compound  system  method  remark  result
low-density a-InGaZnO4 model with ρ = 4.75 g·cm⁻³  O atom (bonded to 3 Ga; 3.65 Å from the defect) at interstitial H (charge +1; as a hydroxyl; nearest metals Zn at 2.6 Å, In at 2.6 Å, In at 2.7 Å, Ga at 3.3 Å and Ga at 3.6 Å)  r²SCAN  such values missed their lab check; a learned potential made the glass; includes a lasting rearrangement of the glass  C_Q (e²qQ/h) of ¹⁷O 5.10 MHz; EFG asymmetry parameter η 0.19
Sn(NMe2)4 adsorbed on α-quartz SiO2(0001) with 9.7 geminal silanols per nm²  coverage 0.70 per nm², intact  r2SCAN+rVV10  at best metastable, as a reacted form is lower in r2SCAN+rVV10  substrate deformation energy E_def,sub 0.72 eV; adsorbate distortion energy 0.25 eV; ΔE_int of the deformed adsorbate and slab -1.98 eV; nonlocal vdW term of the adsorption energy -0.58 eV